Simulation summary

r2SCAN+rVV10 predicts that the (10-10) hexagonal CaGa2P2 surface (P6_3/mmc) has a work function φ of 3.58 eV.